single Mo adatom on Mo(110) at −1.5% biaxial strain | r²SCAN+rVV10 | distance to the closest Mo atom at the transition state for the easiest surface hop 2.34 angstrom | Δz from the clean surface's topmost atom, at the saddle point of the hop with the lowest activation energy 1.85 angstrom | QTAIM (Bader) charge at the saddle point of the lowest-barrier hop -0.05 e | abs(m<sub>s</sub>) of the adatom from Hirshfeld partitioning, saddle point of the lowest-barrier hop 0.00 μ_B